* Ca4As2ClI (R3m), R3m order with 10% unlike pairs: LDA (remark: doubtful: it includes the strain energy of another functional's geometry) E − E(R-3m order, 40% unlike pairs) 261.4 meV/atom
* HfFe2Al (P4/mmm), P4/mmm order with 33% unlike pairs: r²SCAN net magnetization 0.54 μB/atom
* CaPt2AlSn (P4/nmm): r²SCAN electronic DOS in a window of about ±0.2 eV centered on the Fermi energy 0.544 states/eV per atom
* NbNi3 (R-3m): WC electronic DOS in a window of about ±0.4 eV centered on the Fermi energy 0.824 states/eV per atom
* Ti2CoN2 (I4/mmm): MACE-MPA-0 (machine-learned potential) elastic modulus C44 100.7 GPa, polycrystalline Poisson's ratio ν (Hill average) 0.282, polycrystalline longitudinal elastic wave velocity v_l 8.196 km/s, S-wave velocity of the polycrystalline material 4.517 km/s, elastic-constant Debye temperature T_D 693.8 K
* NdAlSi2 (P-3m1), ε_biax = +0.8% in the (0001) plane: GGA-PBEsol a-axis lattice constant 4.127 Å, unit-cell edge length c 10.93 Å, theoretical density 4.682 g/cm3, average nearest-neighbor distance 2.590 Å, minimum distance from Nd to its nearest neighbors 2.995 Å, distance from neodymium to the furthest atom in its first coordination sphere 3.469 Å
* Mg2CoSn (P6_3/mmc), ε_biax = +0.5% in the (0001) plane: MVS electronic DOS in a window of about ±0.2 eV centered on the Fermi energy 0.560 states/eV per atom
* Mg2In2Se3Te2 (P-3m1): r²SCAN (remark: doubtful: it includes the strain energy of another functional's geometry) ΔE_f -0.92 eV per atom